{"compound": "intermetallic In8Al", "system": "(100)-cut slab, approximately 10 Å thick", "method": "DFT-r2SCAN", "work function [eV]": 3.9}
{"compound": "(11-20)-oriented hcp Au surface", "system": "7.1 Å thick", "method": "DFT-PBEsol", "remark": "doubtful", "work function [eV]": 5.1, "observed": "Au (Fm-3m): work function = 5.1 eV (approximate value)"}